DFT results

Q: What does r2SCAN give for polar o-Hf0.5Zr0.5O2 with 6.25% of the cations replaced by Ti ((001) film, equibiaxial strain +2%, one SQS realization, cell contents Hf15Zr15Ti2O64) (remark: not checked against measurements)?
A: The mean static permittivity (at fixed strain) is 29.1, the static permittivity normal to the film (at fixed strain) is 30.6, the mean optical permittivity is 4.94, the static permittivity along the long axis a (at fixed strain) is 22.2, the static permittivity along b (at fixed strain) is 34.6 and the static permittivity along the polar axis c (at fixed strain) is 30.6.